First-principles data

According to the study of a defect (r2SCAN+rVV10, along one configuration coordinate), an As-for-Se substitution in CaGeOSe₂ [P2₁2₁2₁] has an acceptor-related photoluminescence bandwidth (room temperature) of 0.38 eV and a Huang-Rhys factor of the defect of 12.0.

At the the study of a defect (r2SCAN+rVV10, along one configuration coordinate) level, a N-for-O substitution in (COS)(CO₂)₅ [P2₁] shows an acceptor-related photoluminescence bandwidth (room temperature) of 0.42 eV and a Huang-Rhys factor of the defect of 5.0.